Formula & Symmetry & Case & Method & Result \\
\hline
Ge3Si & R-3m & +1.5% biaxial strain in the (0001) plane & DFT (PBE) & a-axis length 4.077 Å; length of lattice vector c 39.13 Å; theoretical density 4.351 g/cm^3; average nearest-neighbor distance 2.457 Å; minimum distance from Si to its nearest neighbors 2.365 Å; first-shell Si bond distance (max.) 2.476 Å \\
NbW₃S₄Se₄ & Pm, No. 6 & +1.5% uniaxial strain along [010], other dimensions held & GFN1-xTB (tight binding) & density of states N(E) averaged over approximately E_F ± 0.4 eV 0.310 states/eV per atom; ΔE vs. the undeformed cell 1.961 meV/atom; σ_uniaxial (tensile > 0) 2.284 GPa \\